Simulation summary

With r2SCAN+rVV10, we obtain for SnMoN (Pmc21) a crystallographic density D<sub>x</sub> of 8.20 g/cm3, an energy above the convex hull of competing phases of 100 meV atom⁻¹, an atomization energy per atom of 5.06 eV per atom and a Fermi-level density of states of 0.41 per eV per atom. With r2SCAN+DMFT at 600 K with a fixed double counting, we obtain for YFeCuGe<sub>2</sub> (P2<sub>1</sub>/m, no. 11) (double counting: fixed, bands: r2scan, kelvin: 600) a magnetic-ion share of the DMFT DOS at the gap edge where that share is smaller (0 if gapless or if a wide band sets the gap) of 0.00 %. Calculations on FeIr (P-6m2, no. 187) with r²SCAN yield a magnetic moment per atom of 0.00 μB per atom. With HSE06, we obtain for Ba<sub>3</sub>Re<sub>2</sub>O<sub>9</sub> (R-3m, no. 166) a volume of 14.1 Å³/atom. With r²SCAN, we obtain for In3C (P21/m) a volume of 22.4 Å³/atom. With r2SCAN+rVV10, we obtain for InGaSe (Cmcm, no. 63) a magnetic moment per atom of 0.00 μB per atom. With r2SCAN+rVV10, we obtain for In<sub>3</sub>AsS<sub>6</sub> (C2/m, no. 12) a volume of 22.1 Å³/atom. Calculations on Ti<sub>6</sub>Mn<sub>6</sub>Co<sub>3</sub>Ga<sub>2</sub>Si (P-3m1, no. 164) with r²SCAN yield a largest atomic magnetic moment of 2.49 μB, a magnetization of 0.24 T and an absolute DOS spin polarization at E<sub>F</sub> of 1 %. Calculations on the (110) surface of cubic BAs (F-43m) with r²SCAN yield a valence band maximum below the vacuum level of 5.28 eV. With r²SCAN, we obtain for Y2Ti3B2 (P2/m) a volume of 18.0 Å³/atom. With r²SCAN, we obtain for ScTiPt2 (P-1) a crystallographic density D<sub>x</sub> of 11.74 g/cm3, an energy above the convex hull of competing phases of 4 meV atom⁻¹, an atomization energy per atom of 6.18 eV per atom and a Fermi-level density of states of 0.49 per eV per atom. Calculations on AlWO<sub>4</sub> (C2/m, no. 12) with r²SCAN yield a magnetic moment per atom of 0.00 μB per atom. With r²SCAN, we obtain for CoInO3 (Cmcm) a volume of 11.5 Å³/atom. Calculations on AgBiRuO<sub>4</sub> (P-1, no. 2) with r2SCAN+rVV10 yield a formation energy of -0.93 eV per atom. Calculations on MnFeSnSe3 (R3m) with r2SCAN+rVV10 yield a formation energy of -0.49 eV per atom. Calculations on Cd<sub>5</sub>Mn<sub>2</sub>Fe<sub>8</sub>Ga<sub>6</sub>S<sub>28</sub> (I-42m, no. 121) with r²SCAN yield a volume of 22.0 Å³/atom.